Calculations on InCuO in Cc, No. 9 with r2SCAN yield a mass density of 7.78 g cm⁻³, a ΔE vs. competing phases of 77 meV/atom, a cohesion energy of 4.01 eV atom⁻¹ and a density of states at the Fermi level of 0.11 per eV per atom.
With r2SCAN, we obtain for In2RuO5 in C2/c a calculated E$_{g}$^dir of 0.52 eV.
Calculations on In$_{2}$Ge$_{3}$Sb$_{2}$ in Pc, No. 7 with HSE06+D3 yield a net spin moment of 0.00 μB per atom.
With r²SCAN+U, we obtain for AgCrVO4 in P-1 a maximum atomic magnetic moment μ$_{max}$ of 2.42 μ_B, a spontaneous magnetization of 0.00 T, a spin polarization ratio at the Fermi energy (absolute value) of 0.00 % and a ferromagnetic stabilization energy relative to the lowest competing magnetic order of -32 meV per magnetic atom.
Calculations on a (0 0 1)-oriented surface of ZnBe$_{3}$Mn$_{12}$Nb$_{8}$ in P2/m, No. 10 (no spin) with PBEsol yield an E$_{surf}$ of 2.99 J/m².
With r2SCAN, we obtain for Zn2InRuO6 in R3 a heat of formation of -1.45 eV atom⁻¹.
Calculations on In$_{2}$WO$_{7}$ in P2$_{1}$/c, No. 14 with r²SCAN+rVV10 yield a mass density of 7.46 g cm⁻³, a ΔE vs. competing phases of 86 meV/atom and a cohesion energy of 5.18 eV atom⁻¹.
With derived from diffusion Monte Carlo on cohesion (with LDA's fixed nodes) and from the RPA on formation and cohesion (on r²SCAN's orbitals), we obtain for B5C36N5 in P1 a RPA underbinding in the cohesive energy of 0.48 eV atom⁻¹.
With r²SCAN+rVV10, we obtain for MnNiTe$_{3}$ in P3m1, No. 156 a volume of 23.0 Å³ per atom.
With r²SCAN+DMFT at 600 K with a fixed double counting, paramagnetic, we obtain for Co$_{6}$Mn$_{4}$CrVB$_{6}$ in Pmm2, No. 25 (double counting: fixed, bands: r2scan, kelvin: 600) a DMFT gap in the paramagnetic phase of 0.0 eV, a DMFT persistent local moment of 1.63 μ_B and an instantaneous local moment from dynamical mean-field theory of 2.47 μ_B.
Calculations on a (2 1 0)-oriented surface of In$_{3}$MnTi$_{4}$ in P4/mmm, No. 123 with r2SCAN yield an E$_{surf}$ of 1.57 J/m².
With r²SCAN+rVV10, we obtain for InCu$_{5}$Te$_{4}$ in P3m1, No. 156 a mass density of 6.72 g cm⁻³, a ΔE vs. competing phases of 50 meV/atom, a cohesion energy of 3.45 eV atom⁻¹ and a density of states at the Fermi level of 0.18 per eV per atom.
Calculations on LaCa$_{2}$Se in P4/nmm, No. 129 with r2SCAN (remark: the magnetic order is undecided) yield a maximum atomic magnetic moment μ$_{max}$ of 0.09 μ_B, a spontaneous magnetization of 0.00 T, a spin polarization ratio at the Fermi energy (absolute value) of 0.00 % and a ferromagnetic stabilization energy relative to the lowest competing magnetic order of -6 meV per magnetic atom.
Calculations on silicon ditelluride in Ibam, No. 72 with rev-vdW-DF2 yield a heat of formation of 0.03 eV atom⁻¹.
With r2SCAN, we obtain for radium telluride in Cmcm, No. 63 a heat of formation of -1.90 eV atom⁻¹.
Calculations on ReTiPb$_{2}$O$_{6}$ in C2/m, No. 12 with r2SCAN yield a calculated bandgap of 0.00 eV.
Calculations on GaLiGeSiN$_{4}$ in Pc, No. 7 with r²SCANh yield a calculated E$_{g}$^dir of 4.79 eV, a mass density of 4.67 g cm⁻³ and a ΔE vs. competing phases of -11 meV/atom.
With r²SCAN+U, we obtain for Ir$_{2}$NiO$_{5}$ in C2/m, No. 12 a heat of formation of -0.70 eV atom⁻¹.
With r2SCAN, we obtain for Cu$_{3}$Ni$_{2}$ in R$\bar{3}$m, No. 166 a K$_{0}$ of 182 GPa.
Calculations on ZnMn$_{2}$Sb$_{2}$ in Amm2, No. 38 with r2SCAN yield a net spin moment of 0.00 μB per atom.
With r2SCAN, we obtain for Al$_{2}$VLa in Pmmn, No. 59 a mass density of 4.57 g cm⁻³, a cohesion energy of 4.32 eV atom⁻¹ and a density of states at the Fermi level of 0.573 per eV per atom.
Calculations on Cr$_{4}$AlLiO$_{6}$ in C222, No. 21 with r²SCAN+U yield a net spin moment of 0.00 μB per atom.
With r²SCAN+U, we obtain for Rh$_{2}$FeCuO$_{5}$ in P6$_{3}$/mmc, No. 194 a calculated E$_{g}$^dir of 1.01 eV.
With r2SCAN, we obtain for NbPdO$_{4}$ in I4/mcm, No. 140 a maximum atomic magnetic moment μ$_{max}$ of 0.39 μ_B, a spontaneous magnetization of 0.00 T and a ferromagnetic stabilization energy relative to the lowest competing magnetic order of -22 meV per magnetic atom.